crystal, space group, system, theory, remark, surface energy [J/m^2]
Sc-Ru-In compound Sc₂RuIn, "P4/mmm, no. 123", "(110) surface plane, slab thickness = 9.2 Å", AM05, doubtful: it includes the strain energy of another functional's geometry, 1.68
CaCuAs (calcium copper arsenide), "I4₁md, no. 109", "(110) surface plane, slab thickness = 7.2 Å", r2SCAN, -, 0.84
Ti7Sn4, R-3m, "(10-11) surface, 14.3 Å film", PBEsol, -, 1.79
Zr-Pd-In compound ZrPd₅In₄, "P4/mmm, no. 123", "(101) surface plane, slab thickness = 9.8 Å", r2SCAN, -, 1.34
Cs₂TeI₄, "I4/mmm, no. 139", "(101) surface plane, slab thickness = 19.3 Å", r2SCAN+D3(BJ)-ATM, -, 0.11
Zr5NO2, C2/c, "(110) surface, 9.8 Å film", r2SCAN, -, 1.77
Mg-La-In compound Mg₂La₃In, "P4/mmm, no. 123", "(110) surface plane, slab thickness = 11.0 Å", r2SCAN+rVV10, -, 0.92
Mo-Pt compound MoPt, "P4/mmm, no. 123", "(101) surface plane, slab thickness = 4.5 Å", PBEsol, -, 2.37